Computed values

compound; case; theory; remark; result
α-cristobalite SiO₂(101) surface with 4.9 single silanol groups per nm²; "surface O atom (bonded to Si, and to Si of the adsorbate; 0.4 Å below the adsorbate-free surface's top heavy atom) beside the adsorbed product of the step O-SiPh(OMe)2* + H2O → O-SiPh(OH)(OMe)* + MeOH (earlier: SiPh(OMe)3 binds at O-H and loses OMe as MeOH), coverage 0.61 per nm²"; PBEsol ΔSCF on r²SCAN+rVV10 geometries; "its lab check passed, but had no case like this; the product may have lower forms"; "EB(O 1s) (adsorbate-free surface E_vac = 0, calibrated to one experimental line) 537.77 eV; O 1s core-level shift with respect to the substrate line -0.17 eV"
bare cubic TaN(100), distorted; "O atom (in OH; bonded to H, and to Ta of the surface) of reacted acetylacetone (enol) (split into C5H7O (on Ta) and OH (on Ta)), coverage 0.65 per nm²"; RPBE ΔSCF on r²SCAN+rVV10 geometries; "its lab check passed, but had no case like this; the thin slab distorts; the surface is metastable, as it has a lower form; the slab is probably too thin, so it may be 0.4 eV off; other products may be lower"; O 1s core-level binding energy relative to EF (calibrated against one experimental peak) 531.15 eV
OH-terminated m-HfO₂(-111) (terminal OH: 2.3 nm⁻², bridging OH: 2.3 nm⁻²); O atom (bonded to C) of intact adsorbed Mo(CO)6, coverage 0.76 per nm²; r²SCAN ΔSCF on r²SCAN+rVV10 geometries; "its lab check passed, but had no case like this; a bond of the surface opens"; "EB(O 1s) (adsorbate-free surface E_vac = 0, calibrated to one experimental line) 538.00 eV; O 1s core-level shift with respect to the substrate line 2.79 eV; O 1s core-level shift excluding final-state screening, relative to the same line of the substrate 2.20 eV; final-state relaxation term in BE(O 1s) − BE(substrate O 1s) 0.59 eV"
bare wurtzite ZnO(10-10); "O atom (in MoO2; bonded to Mo, and to Zn of the surface; one of 2 alike) of the adsorbed product of the step MoO2Cl* → MoO2* + Cl* (earlier: MoO2Cl2 dissociates at its bond to Cl), coverage 0.75 per nm²"; HSE06 ΔSCF on r²SCAN+rVV10 geometries; "its lab check passed, but had no case like this; the product may have lower forms"; "EB(O 1s) (adsorbate-free surface E_vac = 0, calibrated to one experimental line) 535.16 eV; O 1s core-level shift with respect to the substrate line -0.21 eV"